Simulation summary

[GGA-PBEsol] Ti solute diffusion along the fcc-Al Σ7 (321)/[-111] symmetric tilt GB (remark: the same calculation in r2SCAN missed its lab check; metastable, as the host can rebuild around the defect): solute segregation energy from the preferred site in bulk aluminum (negative for binding) = 0.00 eV